When a 2D form of WSSe (ε_biax = -1% in plane) is calculated with GGA-PBE (remark: without LO-TO splitting), the highest optical phonon frequency at Γ is 412 cm⁻¹.
When scheelite-type SmAsO4 is calculated with r2SCAN meta-GGA, the max. atomic spin moment m_s is 4.843 μ_B.
We ran GGA-PBE on LuY2Ni3Sb3 (P3m1) (uniaxial strain ε = +1% along [11-20]) (remark: doubtful: the gap is so narrow that the bands may be inverted) and found that its directionally averaged hole effective mass (harmonic mean) is 0.226 m_0.
When Ni3Au3Sn2 (R-3m) is calculated with GGA-PBEsol, the volume is 15.8 Å³/atom.
We ran r2SCAN meta-GGA on TiO2 (P3_221) and found that its calculated band gap is 3.82 eV. Experimentally, TiO2 (tetragonal) has a band gap of 3.1 eV.
When Mn2SeSO8 (Amm2) is calculated with PBE+U, the max. atomic spin moment m_s is 4.679 μ_B.
When MgZnO2 (R-3m) (-4.5% biaxial strain in the (0001) plane, other dimensions held) is calculated with GGA-PBEsol, the ε_s is 11.7.
When ScLuO3 (P3m1) is calculated with GGA-PBEsol, the lattice parameter a is 3.453 angstrom, the c lattice constant is 5.591 angstrom, the density is 7.707 g/cm³, the mean nearest-neighbor separation is 2.137 angstrom, the d_min(Sc–first shell) is 2.044 angstrom and the largest Sc–ligand distance in the first coordination shell is 2.100 angstrom.
When a 2D form of MoTe2 (uniaxially strained by +4.8% along a shortest lattice vector, transverse dimensions unchanged) is calculated with GGA-PBEsol, the wavenumber of the lowest-lying optical phonon at the Brillouin zone centre (negative if imaginary) is 116.2 cm⁻¹.
We ran rVV10 on NbSiC2 (P6_3mc) (P = 4 GPa) and found that its volume is 12.4 Å³/atom.
When Pb2HfSnO6 (P4/mmm) is calculated with HSE06@PBE, the calculated band gap is 3.62 eV.
When ZrSi2O6 (C222) (P = 3 GPa) is calculated with HSE06 hybrid DFT, the calculated band gap is 6.80 eV.
When La2MoN2O2 (P-6m2) (at 10 GPa) is calculated with revPBE (remark: doubtful), the net magnetization is 0.16 μ_B/atom.
We ran GGA-PBEsol on Li6PBi (P-6m2) (biaxially strained by +0.75% in the (0001) plane) (remark: without LO-TO splitting) and found that its highest optical phonon frequency at Γ is 492 cm⁻¹.
We ran SevenNet-0 (machine-learned potential) on a 2D form of ordered WTe1.5S0.5 and found that its formation enthalpy is -0.35 eV/atom.
When a sheet of ReWS2Se2 (on the lattice of NbWS2Se2) is calculated with r2SCAN meta-GGA, the net magnetization is 0.07 μ_B/atom.